Computed values

Compound & Method & Remark & E$_{segr}$ vs the solute in its ground-state site in bulk Mo (<0 = bound) [eV] \\
\hline
diffusion of Nb along the Σ3 (112) symmetric tilt grain boundary with a [1$\bar{1}$0] tilt axis in bcc Mo & RPBE & the same calculation in r2SCAN missed its lab check & 0.04 \\